With r²SCAN, we obtain for WAl (P4/nmm) a volume of 15.4 Å³/atom.

Calculations on La4CuIn3 (Pmm2) (+1% uniaxial strain along [010]) with vdW-DF2 yield a density of states within about 0.2 eV of the Fermi level of 1.295 states/eV per atom.

With MACE-MPA-0 (machine-learned potential), we obtain for KNaTa₂O₆ (Fm3̄m) (-1.5% biaxial strain in the (001) plane) a volume of 12.6 Å³/atom.

Calculations on LiBeSb (P6₃mc) with r²SCAN (remark: doubtful: two programs disagree under PBEsol) yield a lattice thermal conductivity along the c axis at 300 K of 10.75 W/(m K).

With LDA, we obtain for Cd3Zn2Se2Te3 (Imm2) (-2% biaxial strain in the (010) plane) a volume of 27.9 Å³/atom.

Calculations on BaMg₂S₃ (P3̄m1) with GGA-PBEsol (remark: without LO-TO splitting) yield a highest zone-center phonon frequency of 345 cm-1.

Calculations on In₅NP₃As (R3m) with r²SCAN yield a volume of 24.1 Å³/atom.

Calculations on In₃AsS₃ (Cm) (+4.5% uniaxial strain along [001]) with AM05 (remark: doubtful: the gap is so narrow that the bands may be crossed or inverted) yield a calculated band gap of 0.02 eV.